DFT results

| compound | case | theory | remark | enthalpy of reaction at 298 K [eV] |
|---|---|---|---|---|
| reaction Ti(CH3)2Cp2(g) + 2/3 Si3H8(g) → TiSi2(s) + 4 CH3CCH(g) + 8/3 H2(g) | - | ωB97M-V with measured sublimation enthalpies and rev-vdW-DF2's formation energy of the solid | this method missed its lab check | 4.62 |
| reaction Ru(hfac)2(CO)2(g) + CH3CH(CH3)OH(g) → Ru(s) + 2 Hhfac(g) + CH3C(CH3)O(g) + 2 CO(g) | Hhfac: hexafluoroacetylacetone (enol), hfac: hexafluoroacetylacetonate | ωB97M(2) with measured sublimation enthalpies | the same calculation in ωB97M-V missed its lab check | 2.26 |